Crystal & Symmetry & Functional & First-neighbor distance r(H–N) [angstrom] & First-neighbor distance r(C–H) [angstrom] & First-neighbor distance r(C–N) [angstrom] & First-neighbor distance r(C–F) [angstrom] & First-neighbor distance r(C–O) [angstrom] & Shortest C–C distance [angstrom] \\
\hline
triclinic C$_{11}$H$_{11}$F$_3$N$_2$O$_4$S & P-1 & r2SCAN+rVV10 & 1.02 & 1.08 & 1.33 & 1.34 & 1.35 & 1.38 \\